DFT results

formula & symmetry & system & theory & volume per atom [Å^3/atom] \\
\hline
AlPd₂Sn & Pmc2₁ & 1 + 1 superlattice & MACE-MPA-0 (machine-learned potential) & 17.9 \\